Simulation summary

We ran PBEsol on cubic Ni4RuTa (F-43m, cubic) and found that its enthalpy of formation is -0.2 eV atom⁻¹.